Computed values

We ran SevenNet-0 (machine-learned potential) on Ni$_5$Sc (space group P6/mmm, #191) (+2.4% biaxial strain in (10$\bar{1}$0), no Poisson relaxation) and found that its energy relative to the unstrained structure is 17.63 meV/atom and its average of the two in-plane principal stresses (tension taken as positive) is 8.705 GPa.

We ran DFT-LDA on Ba$_2$S$_4$Zr (space group I4/mmm, #139) (biaxial ε$_∥$ = +0.5%, (001) plane) and found that its energy relative to the unstrained structure is 0.639 meV/atom and its average of the two in-plane principal stresses (tension taken as positive) is 0.748 GPa.

We ran DFT (PBE) on BiLiO$_3$ (space group R$\bar{3}$c, #167) (biaxial ε$_∥$ = +2%, (0001) plane) and found that its energy relative to the unstrained structure is 5.401 meV/atom and its average of the two in-plane principal stresses (tension taken as positive) is 3.595 GPa.

We ran DFT (PBE) on LiNbO3-type NiO$_3$Ti (remark: doubtful: it includes the strain energy of another functional's geometry) and found that its E$_{form}$ is -2.06 eV/atom. Measurements on NiO3Ti (R-3) find a formation enthalpy of -1202.4 kJ/mol (298 K).